Simulation summary

Ag2 As3 O12 Tl1 Zn2 in No. 142 by HSE06 hybrid DFT → calculated smallest direct band-gap energy E_g,dir 1.30 eV, calculated band gap in the presence of spin-orbit coupling 1.23 eV
K₂MnPt₉Si₅ (potassium manganese platinum silicide) in No. 5 by DFT (PBEsol) → G 33 GPa, Young's modulus of elasticity 91 GPa
Li4HgCdSn2S8 in P-4 by HSE06 hybrid DFT → calculated band gap in the presence of spin-orbit coupling 2.96 eV
GaAlN₂ (gallium aluminum nitride) in No. 33, carbon at the nitrogen position by r2SCAN+rVV10, against HSE06's band edges → acceptor energy level E_A measured from the top of the valence band 1.55 eV, distance of the deepest charge transition level from the closer band edge 1.55 eV, photon energy at the acceptor emission maximum 2.30 eV, classical carrier capture barrier ΔE_b 2.26 eV
Y3Mn4Fe4ScO16 in P1 by r2SCAN meta-GGA → formation energy -2.55 eV per atom
Zr₃Si (zirconium silicide) in No. 86, (130) face by r2SCAN meta-GGA → surface energy 1.99 J/m^2
patronite VS₄ in No. 15 by r2SCAN+rVV10 → max. atomic moment 0.96 Bohr magnetons, μ_0M_s 0.00 T, magnetic energy difference ΔE = E_other − E_FM (lowest-energy other order) -117 meV per magnetic atom
MgZrTa2N4 in P-3m1, rich: N by r2SCAN meta-GGA → surface energy of the easiest face's energetically favored termination at the upper limit of the N chemical potential 2.00 J/m^2, work function of the most stable termination of the lowest-energy surface in the N-rich limit 2.75 eV
intermetallic CoPt₂Sn₃ in No. 194 by r2SCAN meta-GGA → formation energy -0.38 eV per atom
Cd1 Hg1 In1 O14 Ta3 Tl2 in No. 12 by r2SCAN+rVV10 → density 9.39 g cm⁻³, formation energy with respect to competing phases 20 meV/atom, cohesive energy of the solid 5.47 eV per atom
IrS (iridium sulfide) in No. 131, (101) face by r2SCAN+rVV10 → WF 5.15 eV
Ba7 Gd1 K1 O32 Sr7 in No. 1 by HSE06 hybrid DFT → calculated energy gap 4.75 eV
Co₅Ga₄Sb₂ (cobalt gallium antimonide) in No. 12 by r2SCAN meta-GGA → max. atomic moment 0.84 Bohr magnetons, μ_0M_s 0.00 T, absolute spin polarisation at the Fermi level 0.00 %, magnetic energy difference ΔE = E_other − E_FM (lowest-energy other order) -19 meV per magnetic atom
MgHfO₃ (magnesium hafnium oxide) in No. 148 by HSE06 hybrid DFT → calculated energy gap 6.76 eV
K₂NiAs₂ (potassium nickel arsenide) in No. 63 by r2SCAN meta-GGA (remark: the magnetic order is undecided) → magnetic moment per atom 0.10 μB/atom
Ti16NbRu15 in Fm-3m, dilute Nb solute by r2SCAN meta-GGA (remark: with the Nb on Ti) → impurity solution enthalpy -0.67 eV, dopant solution enthalpy ΔH_sol at the solid solubility limit -0.05 eV, ΔV per solute atom 2.9 Å³, binding energy E_bind between a dopant atom and a vacancy 0.27 eV
C1 Cl4 Cu1 Ga1 O1 in No. 2, (01-1) face by r2SCAN+rVV10 (remark: perhaps lowered by a distortion) → surface energy 0.12 J/m^2
Ir₆InSn₂B₃ (iridium indium tin boride) in No. 189 by r2SCAN meta-GGA → calculated energy gap 0.00 eV
Au11 C8 Pt1 Ta4 Ti8 in No. 166 by r2SCAN meta-GGA → magnetic moment per atom 0.00 μB/atom
As1 Ni2 P1 in No. 14 by r2SCAN meta-GGA → formation energy -0.37 eV per atom
Bi1 Cd1 I1 O2 in No. 99 by r2SCAN+D4 → magnetic moment per atom 0.00 μB/atom
B1 Ge3 Nb5 in No. 62, (031) face by r2SCAN meta-GGA → WF 4.38 eV
Al6 Ca1 Hg1 Li2 O24 Si6 in No. 147, (0001) face, on: cation by r2SCAN meta-GGA → cation-site H₂O adsorption energy -0.90 eV, cation-site NH₃ adsorption energy -1.33 eV, H₂O adsorption energy minus NH₃ adsorption energy on a metal/metalloid cation 0.43 eV
Cd7 S1 Te6 in No. 160 by r2SCAN+rVV10 → atomic volume 33.1 Å3/atom
Li2CuGa4 in P4/mmm, (111) surface by r2SCAN meta-GGA → surface energy 0.70 J/m^2
intermetallic ZrAgCd in No. 62 by r2SCAN meta-GGA → max. atomic moment 0.48 Bohr magnetons, μ_0M_s 0.00 T, absolute spin polarisation at the Fermi level 0.00 %, magnetic energy difference ΔE = E_other − E_FM (lowest-energy other order) -9.8 meV per magnetic atom
TmTa2Pt15Sn2 in I4/mmm, (001) surface by the study of adsorption in HSE06+D4 (starting from r2SCAN's structures) → E_ads(H) from HSE06+D4 -0.68 eV, E_ads(S) from HSE06+D4 -2.52 eV, ΔE_H* − ΔE_S* at the HSE06-D4 level 1.84 eV
KNaBi₂Te₄ (potassium sodium bismuth telluride) in No. 166 by r2SCAN+rVV10 → atomic volume 34.3 Å3/atom
PdCu₄₇Ge₆ (palladium copper germanide) in No. 1 by r2SCAN meta-GGA → atomic volume 12.0 Å3/atom
B3 In2 Ir6 Sb1 in No. 189 by r2SCAN meta-GGA → density 14.17 g cm⁻³, formation energy with respect to competing phases 81 meV/atom, cohesive energy of the solid 5.92 eV per atom, DOS at the Fermi level 0.43 per eV per atom
intermetallic Rh₅Bi₈ in No. 12 by r2SCAN+rVV10 → calculated energy gap 0.00 eV
MgTa₂N₄ (magnesium tantalum nitride) in No. 148 by r2SCAN meta-GGA → G 34 GPa, Young's modulus of elasticity 95 GPa